Computed values

The recoil ejection of Si from the surface of bare (100) face of Si with tilted dimers in p(2×2) periodicity (one recoil event of 8.431 eV, momentum normal to the surface and toward the vacuum, outermost Si held to the surface by 3 Si–Si bonds, 1.18 nm² cell at 0 K) was studied in r²SCAN molecular dynamics, where its Si height change z(76.47 fs) − z(0) equals 3.57 Å, its Si height change z(93.85 fs) − z(0) equals 4.04 Å and its Si height change z(112.26 fs) − z(0) equals 4.50 Å.